Computed values

Within r2SCAN+rVV10, one Cs atom on a free-standing 1H-MoTe$_{2}$ sheet with an O impurity on one Te site of the upper surface (deposited from above, final relaxed position) is found to have an electrons lost by Cs according to Bader charge analysis of 0.86 e, a Hirshfeld moment on Cs of 0.00 μ_B, a total magnetisation of 1 μ_B, a d$_{min}$(Cs–O) of 2.80 Å, a d$_{min}$(Cs–Te) of 3.92 Å and a d$_{min}$(Cs–Mo) of 4.14 Å.